Calculated properties

1. Ru3NbTaTi (space group #99), (110)-oriented surface, 6.5 Å thin film: r²SCAN+SOC (remark: doubtful) density of states within about 0.2 eV of the Fermi level 0.770 states/eV per atom
2. potassium iododichloride (space group #15): HSE calculated smallest direct gap 3.454 eV
3. ZnS2C2O6F6 (space group #148), ultrathin sheet, 2-layer slab: HSEsol ionization potential 9.2 eV
4. Al5NiRh6 (space group #65), (010)-oriented surface, 6.3 Å thin film: HISS net moment 0.2 μB per atom
5. MgY3Zn4 (space group R-3m), Mn substituting for Mg, 1 in 4: PET-OMat-S (machine-learned potential) substitution energy 1.1 eV
6. YCuPbS3 (space group Pnma), Bi substituting for Pb, 1 in 8: HSE substitution energy 1.8 eV
7. β-magnesium pyrovanadate, arsenic substitutional on oxygen (As_{O}) (site 2 of 7), doped with 3.57% arsenic: GGA-PBEsol calculated widest gap near the Fermi level 1.297 eV, calculated gap between filled and empty levels 0.054 eV
8. NiCaBa3 (space group #166), zinc substitutional on nickel (Zn_{Ni}), 1/7 substitution: PET-OMat-S (machine-learned potential) substitution energy -0.2 eV
9. Au3Sn2Bi (space group P21/m), (010) surface, 4.2 Å film: WC density of states within about 0.2 eV of the Fermi level 0.405 states/eV per atom
10. In3Pt12Mo (space group #123), neutral platinum vacancy (V_{Pt}) (site 2 of 5), 32-atom host supercell, chemical potentials taken from the elemental phases: PET-OMat-S (machine-learned potential) defect formation energy 1.2 eV
11. strontium tellurate (space group #15): HSE03 calculated band gap 2.9 eV
12. TaSc2MgN4 (space group #10), neutral scandium vacancy (V_{Sc}) (site 2 of 2), simulation box of 32 atoms: r²SCAN mean outward shift of the defect site's first shell of neighbours 0.099 Å, largest shift of a host atom 0.167 Å
13. RhMoTaTi (space group #216), iron substitutional on molybdenum (Fe_{Mo}), 1/8 substitution: GGA-PBEsol density of states within about 0.4 eV of the Fermi level 0.642 states/eV per atom, spin polarisation near the Fermi level 6.89 %
14. AuPd3Ca2Si4 (space group #115), neutral palladium vacancy (V_{Pd}) (site 3 of 3), simulation box of 40 atoms: LDA density of states within about 0.4 eV of the Fermi level 0.480 states/eV per atom
15. zinc orthosilicate-V (space group #74), copper substitutional on silicon (Cu_{Si}), 1/4 substitution: r²SCAN substitution energy 8.8 eV
16. MgYNiCu (space group F-43m), (110) surface, 6.9 Å film: LDA (remark: doubtful: it includes the strain energy of another functional's geometry) surface energy 1.5 J/m²
17. ordered In0.25Ga0.75Te0.25Se0.75 (space group #1), neutral selenium-on-tellurium antisite defect (Se_{Te}) (site 1 of 2), simulation box of 32 atoms: r²SCAN+D3(BJ) mean outward shift of the defect site's first shell of neighbours -0.058 Å, largest shift of a host atom 0.087 Å
18. PtHf3S8 (space group #10), ultrathin sheet, 1 ML: HSE06+D3(BJ) calculated band gap 2.0 eV
19. GaCsP (space group #71), (100)-oriented surface, 5.8 Å thin film: LDA (remark: doubtful: the run may have ended in a false, metastable or unconverged electronic or spin state) density of states within about 0.2 eV of the Fermi level 0.779 states/eV per atom
20. Li4OBrCl (space group Cmcm): LAK (remark: doubtful: it includes the strain energy of another functional's geometry) energy of mixing from Li4OBr2 and Li4OCl2 in the I4/mmm structure 5.988 meV/atom
21. CuZn2Al, (100) film, about 9 Å thick (on the ordered crystal's own axes), with Ga for the outermost Al: HSE (remark: doubtful) density of states within about 0.2 eV of the Fermi level 0.253 states/eV per atom
22. InBaTeO6 (space group #149), neutral interstitial barium (Ba_{i}), 27-atom host supercell, chemical potentials taken from the elemental phases: GGA-PBEsol defect formation energy -6.8 eV
23. ZnIr2V (space group #123), (110)-oriented surface, 3.9 Å thin film: rev-vdW-DF2 calculated band gap 0.0 eV
24. Au2Ta3 (space group #139): PET-MAD-S 1.6 (machine-learned potential) volume 18 Å³ per atom